Formula & Symmetry & System & expt. & Functional & Remark & Result \\
\hline
Ca5Si2N6 & C2/m & (001) surface, ending in half a plane of Ca over Si & - & r²SCAN & The ionisation energy lies outside the usual range, so it may be wrong & empty surface state depth below EC 2.10 eV; directionally averaged tensile surface stress -1.0 N/m \\
ordered In₀.₇₅Ga₀.₂₅P & No. 215 & C-for-P substitution & - & HSE06 & - & (0/-) CTL above the VBM 0.05 eV; (0/-) CTL below the CBM 1.52 eV \\
C24H18CuN2O8 & P-1 & (100) surface, ending in H (out of C2H2) over O, C, 2 H (out of CH2), half a plane of C, C (out of CH2), O, C2H (out of C2H2) and C2O, from the bulk band edges & - & HSE06 & - & electron affinity (EA) 3.8 eV \\
lithium triniobate (LiNb₃O₈) & No. 63 & Nb-on-Li antisite & - & r²SCAN with HSE06 band edges & further charges may be stable & (4+/3+) CTL above the VBM 2.95 eV; (4+/3+) CTL below the CBM 1.20 eV \\
zinc sulfide (ZnS) & No. 156 & (11-20) surface, terminated by ZnS over ZnS, from the bulk band edges & ZnS (zincblende, F-43m): electron affinity = 3.9 eV & r²SCAN & - & electron affinity (EA) 3.6 eV \\
beryllium hypophosphite (Be(H₂PO₂)₂) & No. 92 & Al-for-Be substitution & - & HSE06 & - & (+/0) CTL above the VBM 5.78 eV; (+/0) CTL below the CBM 1.74 eV; (0/-) CTL above the VBM 5.84 eV; (0/-) CTL below the CBM 1.68 eV \\
SbTeSe & C2/m & - & - & HSE06 & - & calculated Eg (monolayer) 1.46 eV \\
tungsten (W) & - & N interstitial migration & - & r²SCAN & - & ΔEm for 3D migration 0.85 eV \\